Computed values

Calculations on NiHfF6 [R-3] with r2SCAN+U yield an E_form of -3.41 eV/atom. With rev-vdW-DF2, we obtain for AsInTeZn [R3m] an E_form of -0.31 eV/atom. With r2SCAN, we obtain for Rh2Ti [Pnma] an E_form of -0.79 eV/atom. Calculations on Hf2ZrZnN [Cmcm] with r2SCAN yield an E_form of -0.99 eV/atom. With r2SCAN, we obtain for kagome FeSn [P6/mmm] an E_form of 0.07 eV/atom. With r2SCANh, we obtain for Ge2O6Ti [P42/mnm] an E_form of -2.31 eV/atom. Calculations on InN2Zr4 [Cmcm] with r2SCAN yield an E_form of -1.23 eV/atom. Calculations on PPtPu [P63/mmc] with r2SCAN yield an E_form of -1.31 eV/atom. Measurements on NNb (phase not stated) find a formation enthalpy of -59 kcal/mol (298 K). With r2SCAN, we obtain for WC-type NNb an E_form of -1.34 eV/atom. With r2SCAN, we obtain for AlReSi [P4/nmm] an E_form of -0.52 eV/atom. Calculations on Ag2O3Ti [C2/c] with r2SCAN+rVV10 yield an E_form of -1.76 eV/atom. Calculations on BiSc3Te2 [R-3m] with r2SCAN+D4 yield an E_form of -1.20 eV/atom.